## Zn3WN4 (Pmn21)
HSE06 results
HSE06 integrated intensity of the strongest infrared band: 2043 km/mol per formula unit
volume-normalised total infrared band strength at the HSE06 level: 84.38 km/mol per Å³
fraction of the total IR intensity in the strongest line (HSE06): 25 %
frequency of the highest optical mode at Γ calculated with the HSE06 hybrid functional, neglecting LO–TO splitting: 917 cm^-1